Simulation summary

formula	symmetry	method	cell volume per atom [Å³ per atom]
ordered Sn0.75Si0.25Te2	P-3m1	PBE+D3(BJ)	28.9